Formula  Symmetry  System  Theory  DOS within ~0.2 eV of E_F [states/eV per atom]
Nb2IrAl3  -  (10-10) thin film, film thickness ~9 Å, plane indexed on the ordered lattice  HISS  0.343
YCu4  I4/mmm  -  DFT (r2SCAN)  0.405